Simulation summary

Formula; System; Method; Remark; ΔE_ads prior to reaction (< 0 when bound) [eV]; Energy of reaction from isolated reactants to product at the most favorable site sampled [eV]
amorphous SiO₂ with a free OH density of 1.4 nm⁻²; etch step (*O)3SiF + HF(g) → (*O)2SiF2 + *OH (HF breaking the Si-O back bond, with a neighbouring group of the surface as the proton's relay), at the Si that starts bonded to F at 1.58, O at 1.63, O at 1.63 and O at 1.65 Å, whose 1.63 Å bond breaks, 1.45 nm² cell; r²SCAN+rVV10; "not checked against measurements; one patch of a glass that a learned potential made; one site of one small amorphous model; the surface is metastable, as it has a lower form"; -0.63; -2.17